Computed values

Task: estimate the PBE result for wurtzite gallium nitride (+3% biaxial strain in the (0001) plane, other dimensions held) (remark: doubtful).
Answer: static dielectric constant 12.2
Experimentally, unstrained GaN (wurtzite, P63mc) has a static permittivity of 9.

Q: What does PBE give for TiSi4C5 [I-4m2] (remark: doubtful)?
A: The static dielectric constant is 13.7.

Task: estimate the PBEsol result for scheelite-type thorium germanate (+1.5% biaxial strain in the (001) plane, other dimensions held).
Answer: static dielectric constant 21.3

Q: What does PBEsol give for ordered In0.5Ga0.5Se [Pmn21] (remark: doubtful)?
A: The static dielectric constant is 22.3.